Calculated properties

DFT (PBE) run on IrV3O6 (space group R3m), -1.5% biaxial strain in the (0001) plane finished: DOS near EF (about ±0.2 eV) = 0.602 states/eV per atom, energy relative to the unstrained structure = 4.747 meV per atom, average of the two in-plane principal stresses (tension taken as positive) = -2.372 GPa
DFT (PBEsol) run on CuAu-type NaBi finished: in-plane ρ0 × λ (⊥ c) = 9.544 10⁻¹⁶ Ω m², out-of-plane (c-axis) ρλ product = 35.93 10⁻¹⁶ Ω m²
PBE+U run on Rb4Cu3VF12 (space group I4/mmm) finished: cell volume per atom = 15 Å³/atom
DFT (LDA) run on GeTe (space group No. 194) finished: energy relative to the rock-salt phase = 66.57 meV per atom